First-principles data

[DFT-r2SCAN] monoclinic ZnI2O6 [P2_1], (001) plane strained biaxially by +1.5%: cell volume per atom = 15.0 Å3/atom